r²SCAN+rVV10 gives the reaction F* + H* → HF(g) (recombinative desorption) at the two atoms of one dimer (Si-F and Ge-H) on Si(001) 2x1 (rest of the surface covered with H) (2.36 nm² supercell) (remark: this method missed its lab check on barriers) a reaction barrier of 2.55 eV, a reverse barrier from the adsorbed products of 0.02 eV and an effective activation barrier E_eff (maximum height of any state above any preceding state, desorption included) of 2.87 eV.

ωB97M-V//r²SCAN+rVV10 with a CCSD(T) cluster correction gives the reaction PH3(g) + H* → PH2* + H2(g) (exchange with a surface group; the two bonds swap partners) at a surface Sn atom next to Ge on H-covered Ge(001)-2×1 (2.56 nm² surface cell) (remark: not checked against measurements) an E_a from the adsorbed state of 2.10 eV, a transition-state energy relative to the separated reactants of 1.88 eV, a reverse barrier from the adsorbed products of 2.33 eV and a ΔE‡_overall, largest rise from any state to a subsequent one, desorption step included of 2.10 eV.